First-principles data

compound  space group  theory  remark  result
NbAlPb2O6  Fm-3m  MS-B86bl  -  mh* (harmonic average over directions) 0.440 m0
Sn2La2S3OCl2  Pm  r2SCAN  -  mh* (harmonic average over directions) 1.466 m0; Hill shear modulus 8.10 GPa; Young's modulus E in the Hill approximation 20.47 GPa; Poisson's ratio from the Hill-averaged bulk and shear moduli 0.264; longitudinal wave speed cL in a polycrystal 2.538 km/s
CdSn2I4Br2  C2/m  r²SCAN+rVV10  -  mh* (harmonic average over directions) 0.952 m0; Hill shear modulus 6.81 GPa; Young's modulus E in the Hill approximation 17.71 GPa; ω_max(Γ) of the simulation cell 147.6 cm-1; Poisson's ratio from the Hill-averaged bulk and shear moduli 0.301
LuLaO3  P3m1  PBEsol  -  mh* (harmonic average over directions) 1.149 m0; Hill shear modulus 30.98 GPa; Young's modulus E in the Hill approximation 86.33 GPa; elastic stiffness coefficient c11 223.8 GPa; elastic stiffness coefficient c12 153.8 GPa
AgBS2  I-42d  PBEsol  -  mh* (harmonic average over directions) 0.702 m0; Hill shear modulus 24.68 GPa; Young's modulus E in the Hill approximation 68.68 GPa; elastic stiffness coefficient c11 154.2 GPa; elastic stiffness coefficient c12 92.16 GPa; elastic stiffness coefficient c13 88.20 GPa
CsHSe  I4mm  rev-vdW-DF2  doubtful  mh* (harmonic average over directions) 1.127 m0
LiAuK2S2  C2/m  r²SCAN+D3(BJ)  -  mh* (harmonic average over directions) 1.419 m0
Ga2Al2PSb3  Fmm2  LDA  -  mh* (harmonic average over directions) 0.152 m0
Al2ZnSnN4  Pm  PBEsol  -  mh* (harmonic average over directions) 0.494 m0; Hill shear modulus 86.16 GPa; Young's modulus E in the Hill approximation 221.4 GPa; Poisson's ratio from the Hill-averaged bulk and shear moduli 0.285; longitudinal wave speed cL in a polycrystal 7.472 km/s
K2LaYTe4  P2/m  vdW-DF-cx  -  mh* (harmonic average over directions) 0.394 m0
Cs3RbAu2Bi2  Pm  EV93  -  mh* (harmonic average over directions) 1.447 m0
TiZr2S3H3Br3  Cm  mTASK  doubtful  mh* (harmonic average over directions) 0.982 m0